DFT results

1. Sr₂FeIrO₆ (space group I4/mmm): r2SCAN largest site-resolved magnetic moment 3.71 Bohr magnetons, saturation magnetic polarisation J_s 0.00 T, modulus of the electron spin polarization P(E_F) 0.0 %, ferromagnetic stabilization energy relative to the lowest competing magnetic order -23 meV per magnetic atom
2. Ti₂ReFe (space group Fm-3m): r2SCAN largest site-resolved magnetic moment 1.60 Bohr magnetons, saturation magnetic polarisation J_s 0.13 T, modulus of the electron spin polarization P(E_F) 41 %, ferromagnetic stabilization energy relative to the lowest competing magnetic order 64.8 meV per magnetic atom
3. Tl2NiMnCl6 (space group P4/mmm): r2SCAN+U+rVV10 largest site-resolved magnetic moment 4.38 Bohr magnetons, saturation magnetic polarisation J_s 0.00 T, ferromagnetic stabilization energy relative to the lowest competing magnetic order -100 meV per magnetic atom
4. CdThSnBr8 (space group I-4): optB86b-vdW atomic volume 32.2 Å^3/atom
5. LuCrF₅ (space group P4/mmm): r2SCAN+U calculated smallest valence-to-conduction band separation at the same k-point 3.80 eV
6. ZrBrCl (space group P21/m): r2SCAN+rVV10 calculated bandgap energy 0.65 eV
7. KCu₄MgV₃O₁₃ (space group P2₁/m): r2SCAN (remark: the crystal is unstable) ΔE for O₂ release 2.93 eV per molecule
8. LiBaAs (space group P-6m2): r2SCAN+rVV10 atomic volume 26.8 Å^3/atom
9. BaBiO(BO₃) (space group C2/m): r2SCAN atomic volume 14.8 Å^3/atom
10. Sr₅Sb₃ (space group P6₃/mcm): PBE formation energy per atom -1.01 eV per atom
11. Pb₃WO₆ (space group R3): r2SCAN calculated smallest valence-to-conduction band separation at the same k-point 2.62 eV
12. BaSrSi (space group Pnma): r2SCAN total magnetic moment per atom 0.00 μ_B/atom
13. ZnF2 (space group R-3m), no spin: r2SCAN+rVV10 density 5.05 g/cm³, cohesive energy per atom 3.68 eV per atom [experimental value: ZnF2 (P42/mnm): cohesive energy 244.8 kcal/mol (experimental atomization energy per formula unit); ZnF2 (tetragonal, P42/mnm): density 4.9 g/cm³]
14. CaMnO₂Cl (space group Cmcm): r2SCAN+U formation energy per atom -2.51 eV per atom
15. LuZrIrZn (space group P4/nmm): r2SCAN total magnetic moment per atom 0.00 μ_B/atom
16. CaBe₄CN₂ (space group P4/mmm): r2SCAN+rVV10 bulk modulus K 169 GPa
17. tetralithium orthosilicate (Li₄SiO₄) (space group Cmcm): r2SCAN bulk modulus K 98 GPa
18. GdPt4In (space group F-43m): r2SCAN density 15.89 g/cm³, E_hull (compound itself excluded from the hull) 9 meV per atom, cohesive energy per atom 5.72 eV per atom, DOS at the Fermi level 0.55 per eV per atom
19. scandium tellurate (Sc₂TeO₆) (space group P4₂/mnm): HSE06 calculated bandgap energy 4.35 eV
20. TiTaBe₂B₂ (space group P6₃/mmc): r2SCAN formation energy per atom -0.67 eV per atom
21. potassium hexafluoroyttrate (K₃YF₆) (space group Fm-3m): r2SCAN+rVV10 atomic volume 19.5 Å^3/atom
22. Nb₄SiTe₂S₂ (space group I4/mmm): r2SCAN+rVV10 formation energy per atom -0.92 eV per atom
23. KGdPdO3 (space group C2/m): r2SCAN+rVV10 bulk modulus K 91 GPa
24. BiAsPoS2 (space group P21/c): HSE06 calculated bandgap energy 1.51 eV
25. Ru₃Sn₂S₂ (space group R-3m): r2SCAN calculated bandgap energy 0.00 eV
26. PaAl₃ (space group Pm-3m): r2SCAN total magnetic moment per atom 0.00 μ_B/atom
27. TbRhSn₂ (space group Cmcm): PBE (remark: 4f moments left out) total magnetic moment per atom 0.00 μ_B/atom
28. thallium hexafluoroaluminate (Tl₃AlF₆) (space group I4/mmm): DD-r2SCANH with spin-orbit coupling DD-r2SCANH minimum direct gap minus fundamental gap 0.54 eV
29. fluorite-type AuGa₂: r2SCAN formation energy per atom -0.23 eV per atom
30. bismuth oxysulfide (Bi₂O₂S) (space group Pnnm): r2SCAN formation energy per atom -1.04 eV per atom
31. NiGeF₆ (space group R-3): r2SCAN+U fit to orders, Monte Carlo Néel temperature from energy mapping 2 K
32. CoMnO₂ (space group I-42d): r2SCAN+U density 4.83 g/cm³, E_hull (compound itself excluded from the hull) 14 meV per atom